Calculated properties

Within DFT-HSE06, Ti at the Si position adjacent to a vacant N site (Ti<sub>Si</sub>–Va<sub>N</sub>) in beta-Si<sub>3</sub>N<sub>4</sub> (lowest-energy configuration for each charge state) (remark: not checked against measurements) is found to have a (+/0) defect level above the top of the valence band of 1.87 eV, a pressure coefficient of the energy separation from the VBM up to the (+1/0) level of 5 meV/GPa and a pressure coefficient of the energy separation from the (+1/0) level up to the CBM of 9 meV/GPa. Re at the Ti position (Re<sub>Ti</sub>) in tetragonal SrTiO<sub>3</sub> (spin-polarized, total moment 2 μB at charge state +1 and 3 μB at charge state 0) was studied in DFT-r2SCAN (remark: depends on the cell's size; may include a distortion of the host itself; this method missed its lab check), where its (+/0) defect level above the top of the valence band equals 1.85 eV and its (+/0) defect level below the bottom of the conduction band equals 0.45 eV. B at the Te position (B<sub>Te</sub>) in rhombohedral Bi<sub>2</sub>Te<sub>3</sub> (R-3m, no. 166) (at the 6c lattice site, which has 3 bismuth and 2 tellurium atoms as neighbours (mean distance 3.36 Å)) was studied in DD-RSH-CAM (remark: spin-orbit coupling matters here, and is left out; a charge may not be stable; an unsure finite-size correction; this method missed its lab check), where its (5+/4+) defect level above the top of the valence band equals 0.26 eV and its (5+/4+) defect level below the bottom of the conduction band equals 0.43 eV. Within HISS, vanadium at the Si position adjacent to a vacant Si site in 4H-SiC (P6<sub>3</sub>mc, no. 186) (Si h site and Si k site, spin polarization 0 μB at q=+1, 1 μB at q=0, metastable atomic arrangement at q=+1) (remark: the same atoms are lower as another defect; the spin is unsure; may be a broken-symmetry spin state; this method missed its lab check) is found to have a (+/0) defect level above the top of the valence band of 0.11 eV and a (+/0) defect level below the bottom of the conduction band of 3.57 eV. Ge at the Al position adjacent to an O self-interstitial (Ge<sub>Al</sub>–O<sub>i</sub>) in alpha-Al<sub>2</sub>O<sub>3</sub> (R-3c, no. 167) (lowest-energy configuration for each charge state) was studied in DFT-r2SCAN (remark: not checked against measurements), where its (-/3-) defect level above the top of the valence band equals 5.24 eV, its pressure coefficient of the energy separation from the VBM up to the (-1/-3) level equals 45 meV/GPa and its pressure coefficient of the energy separation from the (-1/-3) level up to the CBM equals 5 meV/GPa. CH_Se substitutional complex in monolayer 1T-ZrSe<sub>2</sub> without substrate was studied in dielectric-dependent range-separated hybrid r²SCAN (remark: depends on the cell's size; one charge is never the lowest in HSE06 (negative U); such values missed their lab check), where its (+/0) defect level above the top of the valence band equals 0.44 eV, its (+/0) defect level below the bottom of the conduction band equals 1.38 eV and its defect level ε(+1/0) with respect to the vacuum level equals -6.05 eV. Within HISS, a C substitutional adjacent to a Fe interstitial defect (C<sub>Si</sub>–Fe<sub>i</sub>) in Si (spin-polarized, total moment 3 μB at charge state +1 and 2 μB at charge state 0, not the lowest-energy structure but a metastable one at charge state 0) (remark: the pair isn't bound at some charges; this method missed its lab check) is found to have a (+/0) defect level above the top of the valence band of 1.38 eV and a (+/0) defect level below the bottom of the conduction band of 0.05 eV. Within DFT-r2SCAN, N at the O position adjacent to Sr at the Hf position (N<sub>O</sub>–Sr<sub>Hf</sub>) in monoclinic HfO<sub>2</sub> (P2<sub>1</sub>/c, no. 14) (lowest-energy configuration for each charge state) (remark: not checked against measurements) is found to have a (3+/2+) defect level above the top of the valence band of 0.33 eV, a pressure coefficient of the energy separation from the VBM up to the (+3/+2) level of -7 meV/GPa and a pressure coefficient of the energy separation from the (+3/+2) level up to the CBM of 12 meV/GPa. Within r²SCAN with HSE06 band edges, a Cr interstitial defect (Cr<sub>i</sub>) in HfZrO<sub>4</sub> (P2<sub>1</sub>, no. 4) (alloy with ordered site occupancies) (remark: a lower state may be missing; less sure for a partly filled d or f shell; a charge may not be stable; the host's gap may be too narrow) is found to have a (+/0) defect level above the top of the valence band of 4.41 eV, a (+/0) defect level below the bottom of the conduction band of 1.30 eV, a (0/-) defect level above the top of the valence band of 4.44 eV and a (0/-) defect level below the bottom of the conduction band of 1.26 eV. Within r²SCAN+rVV10 on r²SCAN geometries, an added Rh atom in a-Sc<sub>2</sub>O<sub>3</sub> (mean over the most stable site of each cell) (remark: not checked against measurements; a learned potential made the glass) is found to have a (3+/2+) defect level above the top of the valence band of 1.54 eV, a (2+/+) defect level above the top of the valence band of 1.81 eV, a (+/0) defect level above the top of the valence band of 2.73 eV and a (0/-) defect level above the top of the valence band of 2.77 eV. Within DFT-HSE06, a Pt interstitial defect (Pt<sub>i</sub>) in ferroelectric LiTaO<sub>3</sub> (remark: a lower state may be missing; spin-orbit coupling matters here, and is left out; less sure for a partly filled d or f shell; a charge may not be stable; the carriers may be the host's own; the host's gap is unsure; the guest may have taken a host atom's site; this method missed its lab check) is found to have a (5+/4+) defect level above the top of the valence band of 0.50 eV and a (5+/4+) defect level below the bottom of the conduction band of 4.92 eV. Within DFT-HSE06, Y on La's site next to a vacancy of O in hexagonal La2O3 (P-3m1) (in its lowest form at each charge) (remark: its two charges lie on unlike sites or axes; not checked against measurements) is found to have a (2+/+) defect level above the top of the valence band of 3.93 eV, a pressure coefficient of the energy separation from the VBM up to the (+2/+1) level of 1 meV/GPa and a pressure coefficient of the energy separation from the (+2/+1) level up to the CBM of 4 meV/GPa.